Task: estimate the DFT-r2SCAN result for K2Fe2O3F2 [C2/m, monoclinic].
Answer: net spin moment 0.00 μ_B/atom

Q: What does DFT-PBE give for MnAuAl4 [I422, tetragonal]?
A: The net spin moment is 0.35 μ_B/atom.

Task: estimate the DFT-PBEsol result for Fe2CoNi [P-6m2, hexagonal] (biaxially strained by +1% in the (11-20) plane).
Answer: net spin moment 1.65 μ_B/atom

Q: What does r2SCAN+rVV10 give for MnS [P6_3/mmc, hexagonal] (pressure: 6 GPa)?
A: The net spin moment is 0.00 μ_B/atom.

Q: What does optB88-vdW give for Mn4SeTe3 [P4mm, tetragonal] (remark: not the ground state)?
A: The net spin moment is 0.75 μ_B/atom.

Task: estimate the rev-vdW-DF2 result for MnFeBr6 [R3, rhombohedral] (biaxially strained by +2.4% in the (0001) plane).
Answer: net spin moment 0.12 μ_B/atom

Task: estimate the PBE+U result for Gd6Rh4Te15 [C2/m, monoclinic].
Answer: net spin moment 1.71 μ_B/atom

Task: estimate the DFT-PBEsol result for VCo2 [P-3m1, trigonal].
Answer: net spin moment 0.45 μ_B/atom

Q: What does WC give for a sheet of CrSbS3?
A: The net spin moment is 0.60 μ_B/atom.

Task: estimate the DFT-PBE result for NiZnO2 [Cm, monoclinic].
Answer: net spin moment 0.00 μ_B/atom

Q: What does DFT-PBEsol give for Co4InBi [P-6m2] (at 6 GPa)?
A: The net spin moment is 0.49 μ_B/atom.

Task: estimate the PBE+D3(BJ) result for WVS2Se2 [P-3m1, trigonal] (lattice parameters set to WMoS2Se2 values).
Answer: net spin moment 0.14 μ_B/atom

Task: estimate the LAK result for Ti2Nb3CrN6 [P3m1, trigonal].
Answer: net spin moment 0.20 μ_B/atom

Task: estimate the PBE+U result for Na2Mn4Zn2O7 [P4_2/mnm, tetragonal].
Answer: net spin moment 0.00 μ_B/atom

Task: estimate the DFT-PBEsol result for HfZrCr2N4 [Pmm2, orthorhombic].
Answer: net spin moment 0.42 μ_B/atom

Q: What does DFT-PBE give for MnFe5Sn2Ge2 [Cm] (+2% uniaxial strain along [100])?
A: The net spin moment is 1.11 μ_B/atom.

Task: estimate the rSCAN result for RhNiCu [I4mm, tetragonal] ((001) biaxial strain, ε_∥ = +2%, ε_⊥ = 0).
Answer: net spin moment 0.55 μ_B/atom

Q: What does RPBE give for BiFeO3 [R3c, rhombohedral] (remark: not the ground state)?
A: The net spin moment is 0.72 μ_B/atom.
In experiments on BiFeO3 (perovskite), the saturation moment per atom is 0.01 μB (in a saturating field, 5 K, weak ferromagnetism of canted antiferromagnet, epitaxial film, SQUID magnetometry).

Task: estimate the DFT-PBE result for Mn2HgS3 [Imm2, orthorhombic] (ferromagnetic (001) sheets with alternating magnetization).
Answer: net spin moment 0.00 μ_B/atom

Q: What does DFT-PBE give for Mg17NiZn11 [Cm, monoclinic]?
A: The net spin moment is 0.00 μ_B/atom.

Q: What does DFT-r2SCAN give for Li6Ti2CrF18 [P-3m1]?
A: The net spin moment is 0.07 μ_B/atom.

Task: estimate the DFT-PBE result for Li6MnCl8 [Fm-3m, cubic].
Answer: net spin moment 0.33 μ_B/atom

Q: What does DFT-PBE give for Ba2RuNbO6 [P4/mmm, tetragonal]?
A: The net spin moment is 0.13 μ_B/atom.

Task: estimate the DFT-PBEsol result for TiCrN2 [P2/m, monoclinic] (+4.5% [001]/[010] shear strain).
Answer: net spin moment 0.54 μ_B/atom

Q: What does DFT-PBEsol give for EuReSbBi [I4/mmm, tetragonal]?
A: The net spin moment is 1.67 μ_B/atom.

Q: What does SCAN give for VNbO4 [P-4m2, tetragonal]?
A: The net spin moment is 0.33 μ_B/atom.

Q: What does DFT-r2SCAN give for Ti2CuAl [P4/mmm, tetragonal]?
A: The net spin moment is 0.44 μ_B/atom.

Q: What does LDA (VWN) give for hexagonal Laves phase HfFe2 (pressure: 10 GPa)?
A: The net spin moment is 0.72 μ_B/atom.
Measurements on HfFe2 (MgCu2 type, Fd-3m) at ambient pressure find a saturation moment per atom of 0.973 μB.

Task: estimate the WC result for PdNi [R-3m, rhombohedral] (-1.5% [11-20] uniaxial strain).
Answer: net spin moment 0.51 μ_B/atom

Q: What does PBE+U give for Mn3FeP4O16 [Pm]?
A: The net spin moment is 0.04 μ_B/atom.

Q: What does DFT-PBE give for BiRuAl2O6 [R3] (at 5 GPa)?
A: The net spin moment is 0.10 μ_B/atom.

Q: What does DFT-r2SCAN give for VTiNbO6 [Cm, monoclinic]?
A: The net spin moment is 0.22 μ_B/atom.